DFT results

crystal  theory  spin moment of Pd [μB]
palladium  BLYP  0.34